Q: What does DFT-PBEsol give for As1 B1 Ga1 Sb1 (Cc)?
A: The shear modulus (Hill average) is 59.74 GPa, the Young's modulus (Hill average) is 145.1 GPa, the Poisson's ratio (Hill average) is 0.215, the Vickers hardness (empirical estimate) is 9.020 GPa and the longitudinal speed of sound in a polycrystal is 5.333 km/s.

Task: estimate the WC result for CdZnS2 (P63mc).
Answer: volume 21.9 Å³/atom

Q: What does DFT-PBEsol give for Cd1 Cu2 S1 Se3 Sn1 (Cm)?
A: The shear modulus (Hill average) is 22.38 GPa, the Young's modulus (Hill average) is 60.27 GPa, the highest zone-centre vibration of the computed cell is 304.9 cm⁻¹, the Poisson's ratio (Hill average) is 0.346, the longitudinal speed of sound in a polycrystal is 4.114 km/s and the transverse speed of sound in a polycrystal is 1.994 km/s.

Q: What does DFT-PBEsol give for Ge3Si4C7 (R3m) (remark: without LO-TO splitting)?
A: The highest zone-center phonon is 902 cm-1.